At the PBEsol+DMFT level, FeSi-type manganese monosilicide (ε_biax = +1.5% in the (001) plane) shows a max. long-lived d moment (PM state) of 0.865 Bohr magnetons, a largest unscreened (instantaneous) d-shell local moment of 2.071 Bohr magnetons and a ratio of the quasiparticle effective mass to the band mass of 2.077.

According to PBEsol+DMFT, V3CN2 (space group #71) has a max. long-lived d moment (PM state) of 0.308 Bohr magnetons, a largest unscreened (instantaneous) d-shell local moment of 1.756 Bohr magnetons and a ratio of the quasiparticle effective mass to the band mass of 1.398.

According to PBEsol+DMFT, Ti2TaSi3 (space group #10) has a max. long-lived d moment (PM state) of 0.123 Bohr magnetons, a largest unscreened (instantaneous) d-shell local moment of 1.607 Bohr magnetons and a ratio of the quasiparticle effective mass to the band mass of 1.102.

According to PBEsol+DMFT, CrAu5 (space group Cmmm) (on the lattice of WAu5) has a max. long-lived d moment (PM state) of 4.473 Bohr magnetons and a largest unscreened (instantaneous) d-shell local moment of 4.537 Bohr magnetons.

At the PBEsol+DMFT level, Ta3ZrVN5 (space group #156) (cell parameters taken from Ta3NbVN5) shows a max. long-lived d moment (PM state) of 0.057 Bohr magnetons, a largest unscreened (instantaneous) d-shell local moment of 1.684 Bohr magnetons and a ratio of the quasiparticle effective mass to the band mass of 1.026.

According to PBEsol+DMFT, RhPdO2 (space group R-3m) (-1% uniaxial strain along [11-20]) has a max. long-lived d moment (PM state) of 0.131 Bohr magnetons, a largest unscreened (instantaneous) d-shell local moment of 1.033 Bohr magnetons and a ratio of the quasiparticle effective mass to the band mass of 1.309.

At the PBEsol+DMFT level, 1T-vanadium diselenide ([1-100]–[11-20] shear strain: +1.5%) shows a max. long-lived d moment (PM state) of 0.632 Bohr magnetons, a largest unscreened (instantaneous) d-shell local moment of 1.929 Bohr magnetons and a ratio of the quasiparticle effective mass to the band mass of 1.608.

At the PBEsol+DMFT level, WMnFeAl (space group #216) (ε_biax = +1% in the (001) plane) shows a max. long-lived d moment (PM state) of 0.074 Bohr magnetons, a largest unscreened (instantaneous) d-shell local moment of 1.786 Bohr magnetons and a ratio of the quasiparticle effective mass to the band mass of 1.238.

According to PBEsol+DMFT, V3Ge2Sn (space group P3m1) has a max. long-lived d moment (PM state) of 3.384 Bohr magnetons and a largest unscreened (instantaneous) d-shell local moment of 3.565 Bohr magnetons.

At the PBEsol+DMFT level, Sr2IrNi2 (space group #71) shows a max. long-lived d moment (PM state) of 0.110 Bohr magnetons, a largest unscreened (instantaneous) d-shell local moment of 0.971 Bohr magnetons and a ratio of the quasiparticle effective mass to the band mass of 1.386.

At the PBEsol+DMFT level, PdPt7Si4 (space group #121) shows a max. long-lived d moment (PM state) of 0.021 Bohr magnetons, a largest unscreened (instantaneous) d-shell local moment of 0.747 Bohr magnetons and a ratio of the quasiparticle effective mass to the band mass of 1.003.

At the PBEsol+DMFT level, BaPdP2 (space group #63) shows a max. long-lived d moment (PM state) of 0.011 Bohr magnetons, a largest unscreened (instantaneous) d-shell local moment of 0.777 Bohr magnetons and a ratio of the quasiparticle effective mass to the band mass of 1.013.

At the PBEsol+DMFT level, HfV3S3Se5 (space group #6) shows a max. long-lived d moment (PM state) of 0.894 Bohr magnetons, a largest unscreened (instantaneous) d-shell local moment of 1.965 Bohr magnetons and a ratio of the quasiparticle effective mass to the band mass of 1.758.

According to PBEsol+DMFT, MoFe4 (space group #87) has a max. long-lived d moment (PM state) of 1.687 Bohr magnetons and a largest unscreened (instantaneous) d-shell local moment of 2.304 Bohr magnetons.

At the PBEsol+DMFT level, TiPd2 (space group #139) shows a max. long-lived d moment (PM state) of 0.139 Bohr magnetons, a largest unscreened (instantaneous) d-shell local moment of 1.589 Bohr magnetons and a ratio of the quasiparticle effective mass to the band mass of 1.142.

At the PBEsol+DMFT level, Mn2FeAl3 (space group #123) ([001]–[110] shear strain: +6.75%) shows a max. long-lived d moment (PM state) of 2.139 Bohr magnetons and a largest unscreened (instantaneous) d-shell local moment of 2.670 Bohr magnetons.

At the PBEsol+DMFT level, MoAs2 (space group Fd-3m) shows a max. long-lived d moment (PM state) of 0.159 Bohr magnetons, a largest unscreened (instantaneous) d-shell local moment of 1.766 Bohr magnetons and a ratio of the quasiparticle effective mass to the band mass of 1.092.

At the PBEsol+DMFT level, Ru5Ge (space group #10) (-1% [010] uniaxial strain) shows a max. long-lived d moment (PM state) of 0.227 Bohr magnetons, a largest unscreened (instantaneous) d-shell local moment of 1.579 Bohr magnetons and a ratio of the quasiparticle effective mass to the band mass of 1.229.

According to PBEsol+DMFT, TaRhPtCu (space group #216) has a max. long-lived d moment (PM state) of 0.112 Bohr magnetons, a largest unscreened (instantaneous) d-shell local moment of 1.210 Bohr magnetons and a ratio of the quasiparticle effective mass to the band mass of 1.069.

At the PBEsol+DMFT level, L10 IrMn (space group #123) shows a max. long-lived d moment (PM state) of 3.051 Bohr magnetons and a largest unscreened (instantaneous) d-shell local moment of 3.348 Bohr magnetons.

According to PBEsol+DMFT, Ta2V2C3 (space group #160) has a max. long-lived d moment (PM state) of 0.153 Bohr magnetons, a largest unscreened (instantaneous) d-shell local moment of 1.760 Bohr magnetons and a ratio of the quasiparticle effective mass to the band mass of 1.148.

At the PBEsol+DMFT level, PdAl2Se4 (space group #111) shows a max. long-lived d moment (PM state) of 0.244 Bohr magnetons, a largest unscreened (instantaneous) d-shell local moment of 0.899 Bohr magnetons and a ratio of the quasiparticle effective mass to the band mass of 1.238.

At the PBEsol+DMFT level, Hf2TaVC4 (space group #139) shows a max. long-lived d moment (PM state) of 0.367 Bohr magnetons, a largest unscreened (instantaneous) d-shell local moment of 1.814 Bohr magnetons and a ratio of the quasiparticle effective mass to the band mass of 1.232.

At the PBEsol+DMFT level, ZrTiSe4 (space group #10) shows a max. long-lived d moment (PM state) of 0.066 Bohr magnetons, a largest unscreened (instantaneous) d-shell local moment of 1.453 Bohr magnetons and a ratio of the quasiparticle effective mass to the band mass of 1.053.